When intermetallic Ni₂Rh₂Zn₃ (space group C2/m) is calculated with r2SCAN, the unscreened free-electron (Drude) plasma energy is 4.24 eV, the lowest bare plasma energy over all polarisations is 3.44 eV, the lowest-energy plasmon is 15.50 eV, the −ε_1/ε_2 at 633 nm is 0.40, the α_s (opaque sample) is 36 % and the T_vis of a 10 nm film is 25 %.

We ran r2SCAN on CaF2-type PtGa₂ and found that its unscreened free-electron (Drude) plasma energy is 8.47 eV, its lowest-energy plasmon is 14.85 eV, its −ε_1/ε_2 at 633 nm is 2.6, its α_s (opaque sample) is 22 %, its T_vis of a 10 nm film is 50 % and its avg. Im ε_inter for λ from 800 to 2500 nm is 21.

When intermetallic Mg₄TaPd₅ (space group P4/mmm) is calculated with r2SCAN, the unscreened free-electron (Drude) plasma energy is 5.34 eV, the lowest bare plasma energy over all polarisations is 5.17 eV, the −ε_1/ε_2 at 633 nm is 0.50, the α_s (opaque sample) is 31 %, the T_vis of a 10 nm film is 32 % and the spectral extent of optical hyperbolicity is 0.00 eV.

We ran r2SCAN on Sr2Ag6Zn3 (space group R-3c) and found that its unscreened free-electron (Drude) plasma energy is 4.89 eV, its lowest-energy plasmon is 7.56 eV, its −ε_1/ε_2 at 633 nm is 1.1, its α_s (opaque sample) is 26 %, its T_vis of a 10 nm film is 32 % and its spectral extent of optical hyperbolicity is 0.00 eV.

When CuNb₄S₈ (copper niobium sulfide) (space group P6₃/mmc) is calculated with r2SCAN, the unscreened free-electron (Drude) plasma energy is 1.80 eV, the lowest bare plasma energy over all polarisations is 1.13 eV, the lowest-energy plasmon is 21.19 eV, the α_s (opaque sample) is 67 %, the T_vis of a 10 nm film is 53 % and the spectral extent of optical hyperbolicity is 0.00 eV.

When AsTe₂ (space group C2/m) is calculated with r²SCAN+rVV10, the unscreened free-electron (Drude) plasma energy is 4.08 eV, the lowest bare plasma energy over all polarisations is 2.90 eV, the α_s (opaque sample) is 42 %, the T_vis of a 10 nm film is 12 % and the avg. Im ε_inter for λ from 800 to 2500 nm is 16.

We ran r2SCAN on In₂Rh₂O₇ (indium rhodium oxide) (space group Fd3̄m) and found that its unscreened free-electron (Drude) plasma energy is 1.41 eV, its α_s (opaque sample) is 75 %, its T_vis of a 10 nm film is 77 % and its avg. Im ε_inter for λ from 800 to 2500 nm is 4.2.

We ran r2SCAN on intermetallic La₃RuPd₂ (space group P4/mmm) and found that its unscreened free-electron (Drude) plasma energy is 3.90 eV, its lowest bare plasma energy over all polarisations is 3.74 eV, its lowest-energy plasmon is 10.80 eV, its −ε_1/ε_2 at 633 nm is 0.00, its α_s (opaque sample) is 43 % and its T_vis of a 10 nm film is 23 %.

When ZrTi₂O (zirconium titanium oxide) (space group Cmmm) is calculated with r2SCAN, the unscreened free-electron (Drude) plasma energy is 3.64 eV, the lowest bare plasma energy over all polarisations is 3.29 eV, the lowest-energy plasmon is 8.37 eV, the −ε_1/ε_2 at 633 nm is 0.01, the α_s (opaque sample) is 43 % and the T_vis of a 10 nm film is 19 %.

When NbSeS (space group P-3m1) is calculated with r²SCAN+rVV10, the unscreened free-electron (Drude) plasma energy is 1.63 eV, the lowest bare plasma energy over all polarisations is 1.18 eV, the lowest-energy plasmon is 0.51 eV, the above-plasmon transparency window width is 0.54 eV, the α_s (opaque sample) is 67 % and the T_vis of a 10 nm film is 49 %.

When intermetallic Y₆MgIn₅ (space group Cmmm) is calculated with r2SCAN, the unscreened free-electron (Drude) plasma energy is 2.88 eV, the lowest bare plasma energy over all polarisations is 2.56 eV, the lowest-energy plasmon is 12.36 eV, the −ε_1/ε_2 at 633 nm is 0.13, the α_s (opaque sample) is 42 % and the T_vis of a 10 nm film is 20 %.

We ran r2SCAN on Y₃IrGa₃Ge₂ (yttrium iridium gallium germanide) (space group P6̄2m) and found that its unscreened free-electron (Drude) plasma energy is 2.97 eV, its lowest bare plasma energy over all polarisations is 2.77 eV, its lowest-energy plasmon is 15.42 eV, its α_s (opaque sample) is 51 %, its T_vis of a 10 nm film is 20 % and its spectral extent of optical hyperbolicity is 0.00 eV.

We ran r²SCAN+U on Sr₂CoHfO₆ (strontium cobalt hafnium oxide) (space group P4/mmm) and found that its unscreened free-electron (Drude) plasma energy is 2.09 eV, its lowest bare plasma energy over all polarisations is 1.52 eV, its lowest-energy plasmon is 1.09 eV, its above-plasmon transparency window width is 0.00 eV, its α_s (opaque sample) is 76 % and its T_vis of a 10 nm film is 58 %.

We ran r2SCAN on Sc₂ZrCuO (scandium zirconium copper oxide) (space group P4/mmm) and found that its unscreened free-electron (Drude) plasma energy is 3.28 eV, its lowest bare plasma energy over all polarisations is 2.67 eV, its lowest-energy plasmon is 8.29 eV, its α_s (opaque sample) is 48 %, its T_vis of a 10 nm film is 27 % and its spectral extent of optical hyperbolicity is 0.00 eV.

We ran r2SCAN on inverse Heusler Fe₂RhGe and found that its unscreened free-electron (Drude) plasma energy is 5.40 eV, its lowest-energy plasmon is 9.03 eV, its −ε_1/ε_2 at 633 nm is 0.34, its α_s (opaque sample) is 42 %, its T_vis of a 10 nm film is 26 % and its avg. Im ε_inter for λ from 800 to 2500 nm is 20.

When Sr₂GaSbAs (space group P2₁/m) is calculated with r²SCAN+rVV10, the unscreened free-electron (Drude) plasma energy is 2.23 eV, the lowest bare plasma energy over all polarisations is 0.69 eV, the lowest-energy plasmon is 12.23 eV, the α_s (opaque sample) is 66 %, the T_vis of a 10 nm film is 50 % and the spectral extent of optical hyperbolicity is 0.34 eV.

When intermetallic MgNi₄Ag (space group F4̄3m) is calculated with r2SCAN, the unscreened free-electron (Drude) plasma energy is 4.45 eV, the −ε_1/ε_2 at 633 nm is 0.52, the α_s (opaque sample) is 33 %, the T_vis of a 10 nm film is 28 % and the avg. Im ε_inter for λ from 800 to 2500 nm is 49.

We ran r2SCAN on intermetallic Zr₃Ir₂PtZn₃ (space group P6̄2m) and found that its unscreened free-electron (Drude) plasma energy is 3.82 eV, its lowest bare plasma energy over all polarisations is 3.09 eV, its lowest-energy plasmon is 13.60 eV, its α_s (opaque sample) is 41 %, its T_vis of a 10 nm film is 21 % and its spectral extent of optical hyperbolicity is 0.00 eV.

When intermetallic ZrTiRh₂ (space group P4/mmm) is calculated with r2SCAN, the unscreened free-electron (Drude) plasma energy is 4.82 eV, the lowest bare plasma energy over all polarisations is 4.73 eV, the lowest-energy plasmon is 11.72 eV, the −ε_1/ε_2 at 633 nm is 0.08, the α_s (opaque sample) is 41 % and the T_vis of a 10 nm film is 23 %.

We ran r2SCAN on intermetallic Ba₂NiPdIn₄ (space group Amm2) and found that its unscreened free-electron (Drude) plasma energy is 3.50 eV, its lowest bare plasma energy over all polarisations is 3.26 eV, its lowest-energy plasmon is 10.44 eV, its −ε_1/ε_2 at 633 nm is 0.15, its α_s (opaque sample) is 43 % and its T_vis of a 10 nm film is 34 %.

When Ca2Pt3GaSi4 (space group P-4m2) is calculated with r2SCAN, the unscreened free-electron (Drude) plasma energy is 5.27 eV, the lowest bare plasma energy over all polarisations is 3.81 eV, the lowest-energy plasmon is 16.94 eV, the −ε_1/ε_2 at 633 nm is 0.56, the α_s (opaque sample) is 39 % and the T_vis of a 10 nm film is 39 %.

When Cs4PtH6 (space group Im-3m) is calculated with r²SCAN+rVV10, the unscreened free-electron (Drude) plasma energy is 1.85 eV, the lowest-energy plasmon is 1.10 eV, the above-plasmon transparency window width is 0.00 eV, the −ε_1/ε_2 at 633 nm is 0.04, the α_s (opaque sample) is 78 % and the T_vis of a 10 nm film is 95 %.

When Er2Al (space group Pnma) is calculated with r2SCAN, the unscreened free-electron (Drude) plasma energy is 2.62 eV, the lowest bare plasma energy over all polarisations is 2.31 eV, the lowest-energy plasmon is 13.45 eV, the −ε_1/ε_2 at 633 nm is 0.03, the α_s (opaque sample) is 43 % and the T_vis of a 10 nm film is 26 %.

We ran r2SCAN on intermetallic InGa₄ (space group I4/mmm) and found that its unscreened free-electron (Drude) plasma energy is 7.06 eV, its lowest bare plasma energy over all polarisations is 5.31 eV, its lowest-energy plasmon is 13.07 eV, its −ε_1/ε_2 at 633 nm is 0.70, its α_s (opaque sample) is 22 % and its T_vis of a 10 nm film is 8 %.

When MoHS (space group P2₁/m) is calculated with r²SCAN+rVV10, the unscreened free-electron (Drude) plasma energy is 3.05 eV, the lowest bare plasma energy over all polarisations is 0.93 eV, the lowest-energy plasmon is 21.84 eV, the interband threshold energy E_ib is 0.48 eV, the α_s (opaque sample) is 65 % and the T_vis of a 10 nm film is 51 %.

We ran r²SCAN+rVV10 on Ag2PSe5 (space group P1) and found that its unscreened free-electron (Drude) plasma energy is 2.23 eV, its lowest bare plasma energy over all polarisations is 1.24 eV, its lowest-energy plasmon is 16.91 eV, its α_s (opaque sample) is 68 %, its T_vis of a 10 nm film is 48 % and its spectral extent of optical hyperbolicity is 0.22 eV.

When Y₃Mg₃PdPtCu (space group P6̄) is calculated with r2SCAN, the unscreened free-electron (Drude) plasma energy is 3.61 eV, the lowest bare plasma energy over all polarisations is 2.83 eV, the lowest-energy plasmon is 11.89 eV, the −ε_1/ε_2 at 633 nm is 0.53, the α_s (opaque sample) is 35 % and the T_vis of a 10 nm film is 30 %.

When intermetallic Hf₂CrIr (space group Fm3̄m) is calculated with r2SCAN, the unscreened free-electron (Drude) plasma energy is 4.07 eV, the lowest-energy plasmon is 13.84 eV, the α_s (opaque sample) is 45 %, the T_vis of a 10 nm film is 20 % and the avg. Im ε_inter for λ from 800 to 2500 nm is 28.

We ran r2SCAN on intermetallic ZrNbRu₂ (space group P4/mmm) and found that its unscreened free-electron (Drude) plasma energy is 4.93 eV, its lowest bare plasma energy over all polarisations is 4.69 eV, its lowest-energy plasmon is 11.42 eV, its α_s (opaque sample) is 42 %, its T_vis of a 10 nm film is 16 % and its spectral extent of optical hyperbolicity is 0.00 eV.

We ran r2SCAN on Pt2CuGe4 (space group R-3m) and found that its unscreened free-electron (Drude) plasma energy is 6.04 eV, its lowest bare plasma energy over all polarisations is 5.00 eV, its lowest-energy plasmon is 17.30 eV, its −ε_1/ε_2 at 633 nm is 0.70, its α_s (opaque sample) is 31 % and its T_vis of a 10 nm film is 26 %.

When intermetallic SrNiPdGa₂ (space group I4̄m2) is calculated with r2SCAN, the unscreened free-electron (Drude) plasma energy is 5.38 eV, the lowest bare plasma energy over all polarisations is 5.07 eV, the lowest-energy plasmon is 12.58 eV, the −ε_1/ε_2 at 633 nm is 0.59, the α_s (opaque sample) is 35 % and the T_vis of a 10 nm film is 37 %.

We ran r2SCAN on Y₆As₂P₃S (space group C2/m) and found that its unscreened free-electron (Drude) plasma energy is 3.41 eV, its lowest bare plasma energy over all polarisations is 3.33 eV, its lowest-energy plasmon is 1.01 eV, its above-plasmon transparency window width is 0.39 eV, its α_s (opaque sample) is 65 % and its T_vis of a 10 nm film is 45 %.